Calculated properties

Calculations on an isolated system of one neutral tellurium atom and one neutral hafnium atom (lowest electronic state found, relative to the separated-atom limit) with scalar-relativistic ωB97M-V (remark: not checked against measurements; lacks spin-orbit coupling, which matters here) yield an interatomic potential at 1.1 Å of 190.5 eV, an interatomic potential at 1.2 Å of 126.3 eV, an interatomic potential at 1.3 Å of 83.90 eV, an interatomic potential at 1.4 Å of 56.23 eV, an interatomic potential at 1.5 Å of 38.02 eV and an interatomic potential at 1.6 Å of 24.92 eV. With r²SCAN+rVV10, we obtain for 2,2,6,6-tetramethyl-3,5-heptanedione (enol) adsorbed on bare Ru(0001) surface (supercell area of 1.57 nm²) an adsorption energy of the intact molecule, negative when bound of -2.46 eV.